DFT results

When the sodium silver fluoride NaAgF₂ (P4/mmm) is calculated with PBE+D3(BJ) (remark: doubtful: it includes the strain energy of another functional's geometry), the mixing enthalpy with respect to Fm3̄m AgF and Fm3̄m NaF is 27.85 meV per atom.